Calculated properties

At the HSE06 level, BiCaClO₂ (#11) shows a formation energy of -2.04 eV/atom.
At the r2SCAN+U level, Co₄NaO₅ (#6) shows a volume of 9.6 Å³/atom.
According to r2SCAN, Pt₂Ta (#71) has a shear modulus of 112 GPa and a Young's modulus of 297 GPa.
At the r2SCAN level, CFe₈Mn₂ (#65) shows a bulk modulus of 155 GPa.
At the r2SCAN+U level, Cs2MgMnF6 (R3m) shows a formation energy of -3.27 eV/atom.
At the r2SCAN level, BaGe₂PPt (#107) shows a volume of 20.8 Å³/atom.
At the HSE06 level, NbKrIBr4 (P-1) shows a theoretical least direct gap of 2.21 eV.
According to r2SCAN, orthorhombic N₂SnZn (#33) has a theoretical band gap of 0.53 eV.